First-principles data

With MACE-MPA-0 (machine-learned potential), we obtain for substitutional Ni on the Au site (NiAu) in Y₃Au₂Al₃ (space group P31m, trigonal) (site fraction 1/6) (remark: doubtful: it relaxed to a cell whose proportions differ from the given one's by over 8%) a substitution energy of 0.86 eV.
With hybrid DFT (HSE06), we obtain for an isolated sheet of TaMoSe₄ a density of states within about 0.4 eV of the Fermi level of 0.349 states/eV per atom.
With DFT (PBEsol), we obtain for substitutional Cl on the O site (ClO) (site 1 of 6) in KNaNb₂O₆ (space group Pm, monoclinic) (site fraction 1/24) (remark: doubtful) a substitution energy of 2.12 eV.
With DFT (PBEsol), we obtain for a film, in (010) orientation, of AuAg₄Sn (film thickness ~9 Å, plane indexed on the ordered lattice) a lattice constant a of 4.692 Å, a lattice constant b of 14.79 Å, a mean distance to the nearest neighbour of 2.783 Å and a height between the outermost atoms of 7.844 Å.
Calculations on Cu8Ge (space group I4/mmm) with DFT (PBEsol) yield a density of states within about 0.4 eV of the Fermi level of 0.321 states/eV per atom.
With DFT (PBEsol), we obtain for Al₂Mo₅ (space group R3̄m, rhombohedral) a theoretical band gap of 0.00 eV.
Calculations on the neutral O interstitial (Oᵢ) in AuSnSb₂ (space group I4̄2d, tetragonal) (calculated in a cell of 32 atoms) with DFT-LDA yield a density of states within about 0.4 eV of the Fermi level of 0.412 states/eV per atom.
With TM, we obtain for NiPO₄ (space group I4₁md, tetragonal) an electron effective mass of 1.43 electron masses.